DFT results

* MgZnSe2 (Pmn2_1): PBEsol volume per atom 24.8 Å3/atom
* argutite (GeO2), uniaxial [001] strain of +2%, laterally clamped: PET-OMat-S (machine-learned potential) strain energy Es 5.672 meV per atom, uniaxial stress (+ tensile, − compressive) 9.036 GPa